Computed values

1. Bi2Te3O10 (C2/c), -0.75% biaxial strain in the (001) plane: DFT (r2SCAN) calculated bandgap energy 3.0 eV
2. RbPrSe2 (R-3m): DFT (PBEsol) electron spin polarization in an energy window around EF 100 %
3. Mn2TaS4 (C2/m): TM DOS near EF (about ±0.2 eV) 0.659 states/eV per atom, electron spin polarization in an energy window around EF -19.19 %, largest atomic spin magnetic moment 2.579 μB
4. Cl (C2/m): HSE06+D3(BJ) (remark: doubtful) hole effective mass (harmonic mean over directions) 1.399 m₀
5. YbRuO3 (Pnma): DFT (PBEsol) atomic volume 11 Å³/atom
6. Zn4SnGeO8 (C2/m): DFT (r2SCAN) atomic volume 11 Å³/atom
7. Hf4C3N (Cmmm): MACE-MPA-0 (machine-learned potential) modulus of rigidity (Hill average) 206.9 GPa, E_Hill 502.9 GPa, VRH Poisson's ratio 0.215, longitudinal sound velocity vl (polycrystalline) 6.638 km s⁻¹, S-wave velocity of the polycrystalline material 3.999 km s⁻¹, Debye characteristic temperature from elastic data 571.0 K
8. alpha-NiMoO4, +1.6% biaxial strain in the (100) plane: hybrid DFT (HSE06) atomic volume 12 Å³/atom
9. Y3LuS4Te2 (P-1), P-1 order with 36% unlike pairs: DFT (PBEsol) total-energy difference E − E(ordered C2) -0.132 meV/atom
10. MgPt2Al (P4/mmm): PET-OMAD-S (machine-learned potential) atomic volume 15 Å³/atom
11. PdNi2AuIn2 (Cmmm): TPSS (remark: doubtful: it includes the strain energy of another functional's geometry) heat of formation -0.1 eV/atom
12. Na2LiCoH6 (P-3m1): MACE-MPA-0 (machine-learned potential) elastic stiffness constant C44 7.23 GPa, VRH Poisson's ratio 0.282, longitudinal sound velocity vl (polycrystalline) 5.353 km s⁻¹, S-wave velocity of the polycrystalline material 2.951 km s⁻¹, Debye characteristic temperature from elastic data 446.6 K
13. RhSn (Pnma), +1.2% biaxial strain in the (100) plane: DFT (r2SCAN) DOS near EF (about ±0.2 eV) 0.396 states/eV per atom, ΔE vs. the undeformed cell 2.260 meV/atom, half-trace of the in-plane stress tensor (compression negative) 1.689 GPa
14. ScZrP2 (R-3m): MACE-MPA-0 (machine-learned potential) (remark: without LO-TO splitting) top zone-centre optical mode 347 1/cm
15. CaCd2S3 (C2/m): DFT (PBEsol) S-wave velocity of the polycrystalline material 2.650 km s⁻¹, Debye characteristic temperature from elastic data 321.8 K
16. InGa3PSb3 (Amm2), -3% biaxial strain in the (100) plane: DFT (PBEsol) reflectance (589 nm) 43.53 %, n at 589 nm 4.275, n at 193 nm 0.811, optical extinction coefficient at a wavelength of 193 nm 2.358
17. Ta2Co3Al (Cmmm): EAM (force field) (remark: without LO-TO splitting) top zone-centre optical mode 283 1/cm
18. Mg2NiLi (Fm-3m): hybrid DFT (HSE06) DOS near EF (about ±0.2 eV) 0.383 states/eV per atom, mean magnitude of the group velocity on the Fermi surface 8.432 10⁵ m/s, modulus of rigidity (Hill average) 29.23 GPa, E_Hill 74.53 GPa, elastic stiffness constant C11 80.46 GPa, elastic stiffness constant C12 42.56 GPa
19. In2PbMnCl6 (R-3): r2SCANh largest atomic spin magnetic moment 4.546 μB
20. Sr3RuFe2O9 (P-3m1), -0.5% biaxial strain in the (11-20) plane: DFT (r2SCAN) strain perpendicular to the (11-20) plane 0.291 %
21. A15 V3Au (Pm-3n): hybrid DFT (HSE06) DOS near EF (about ±0.2 eV) 0.695 states/eV per atom
22. C26H10N4 (P-1), at 6 GPa: SCC-DFTB+LJ (tight binding) calculated bandgap energy 0.9 eV
23. MnCr2Co3 (C2/m): hybrid DFT (HSE06) (remark: without LO-TO splitting) top zone-centre optical mode 315 1/cm
24. ScWFe (Imma): DFT (PBEsol) a 5.174 Å, b-axis length 5.204 Å, density 10.12 g/cc, avg. NN distance rNN 2.638 Å